Simulation summary

Q: What does DFT (LDA) give for alpha-BeCl₂ [Ibam, #72] (+3.6% (001) biaxial strain, out-of-plane dimension fixed)?
A: The average electron effective mass is 0.64 m_0.

Q: What does PBEsol+D3(BJ) give for GeSi2N4 [Cc] (+2% biaxial strain in the (001) plane)?
A: The average electron effective mass is 0.42 m_0.

Task: estimate the DFT (LDA) result for W2SeTe3 [P-6m2] (P3m1 order with 15% unlike pairs).
Answer: average electron effective mass 0.45 m_0

Task: estimate the mBJ result for Mg₂HfSnO₆ [P4/mmm, #123].
Answer: average electron effective mass 0.39 m_0

Q: What does DFT (PBE) give for ordered Sn₀.₅Ge₂Si₀.₅N₄ [C2/m, #12] (+2.4% (010) biaxial strain, out-of-plane dimension fixed)?
A: The average electron effective mass is 0.14 m_0.

Task: estimate the DFT (PBEsol) result for ordered Mg₂Sn₀.₅Si₀.₅O₄ [P3m1, #156] (uniaxial [0001] strain of +0.5%).
Answer: average electron effective mass 0.41 m_0

Q: What does GLLB-SC give for T2-MgAl₂C₂ [P3̄m1, #164] (-2.4% (112̄0) biaxial strain, out-of-plane dimension fixed)?
A: The average electron effective mass is 0.38 m_0.

Task: estimate the DFT (PBEsol) result for Sr2InTaO6 [Fm-3m].
Answer: average electron effective mass 0.36 m_0